Formula & Symmetry & Theory & Remark & Debye temperature from elastic constants [K] \\
\hline
monoclinic BeGaSiN$_{3}$ & Cc & SevenNet-l3i5 (machine-learned potential) & - & 860.2 \\
triclinic Co$_{3}$NiPt$_{4}$ & P1 & SevenNet-l3i5 (machine-learned potential) & - & 283.7 \\
orthorhombic Co$_{2}$CuAg$_{3}$Al$_{4}$ & Amm2 & EAM (force field) & - & 326.0 \\
orthorhombic InAl$_{2}$PSb$_{2}$ & Imm2 & DFT-r2SCAN & - & 301.1 \\
orthorhombic MnV$_{4}$PtC$_{2}$ & Immm & MACE-MPA-0 (machine-learned potential) & - & 442.9 \\
In2Ga3As3Sb2 & Imm2 & PET-OMat-S+D3(BJ) (machine-learned potential) & - & 244.7 \\
tetragonal Ti$_{2}$CoIrAs$_{2}$ & P$\bar{4}$m2 & DFT-PBEsol & - & 400.2 \\
orthorhombic TiRh$_{2}$Sn & Immm & DFT-r2SCAN & - & 375.1 \\
monoclinic Ti$_{3}$CuGa$_{3}$ & C2/m & DFT-PBEsol & - & 425.8 \\
monoclinic TaNbAs$_{2}$ & Pc & DFT-PBEsol & - & 402.6 \\
WPd4Au & Pmmm & DFT-PBEsol & - & 324.2 \\
Sr3STeSe & P2/m & SevenNet-0 (machine-learned potential) & - & 226.6 \\
Co3IrAl4 & Pmmm & DFT-r2SCAN & - & 580.3 \\
Zn3V2O8 & R-3m & DFT-PBEsol & - & 475.2 \\
AlB2-type ScZn$_{2}$ & - & DFT-PBEsol & - & 404.0 \\
double perovskite Ca$_{2}$AlTaO$_{6}$ & - & DFT-PBEsol & - & 641.1 \\
triclinic LiCdInTe$_{2}$Se & P1 & DFT-r2SCAN & - & 172.4 \\
Sr4YPt4 & C2/m & PET-OMAD-S (machine-learned potential) & doubtful: it relaxed to a cell whose proportions differ from the given one's by over 8% & 172.7 \\
orthorhombic In$_{4}$GaAs$_{2}$Sb$_{3}$ & Imm2 & DFT-PBEsol & - & 213.4 \\
Sr2PbS3 & C2/c & SevenNet-l3i5 (machine-learned potential) & - & 259.9 \\
tetragonal Li$_{2}$BrI & I$\bar{4}$2d & DFT-PBEsol & - & 141.8 \\
tetragonal Sr$_{4}$SbTe$_{2}$Cl & I4/mmm & DFT-PBEsol & - & 211.6 \\
tetragonal Sc$_{2}$NiAl & P4/mmm & DFT-PBEsol & - & 410.6 \\
monoclinic TaW$_{2}$Mo$_{8}$ & C2/m & DFT-PBEsol & - & 430.6 \\